| formula | space group | functional | net magnetization [μB/atom] |
|---|---|---|---|
| Ba2Sr3O5 | P-1 | r2SCAN | 0.00 |